[LDA] TiRu2Ni3Al4, (110)-cut slab, ca. 8 Å thick, outermost aluminum exchanged for platinum: work function φ = 5.39 eV
[r²SCAN] LuNi(010) slab [Pnma, #62], t_film = 4.0 Å: work function φ = 3.39 eV
[PBEsol] CaLaZn(110) slab [I4mm, #107], t_film = 10.2 Å: work function φ = 2.97 eV
[WC] BaAuO2(11-20) slab [P6_3/mmc, #194], t_film = 8.4 Å: work function φ = 4.39 eV
[PBEsol] Fe2Co2Pd(110) slab [I4/mmm, #139], t_film = 7.9 Å: work function φ = 4.96 eV
[r²SCAN] Mn2Ga2Se5, 2D sheet (remark: not the ground state): work function φ = 4.11 eV
[HSE06] Mn6Ge2P [P-62m], (10-10) surface, 5.5 Å film: work function φ = 4.17 eV
[r²SCAN+rVV10] Hf2NiCu3Al2(11-20) slab [P3m1, #156], t_film = 6.2 Å: work function φ = 4.72 eV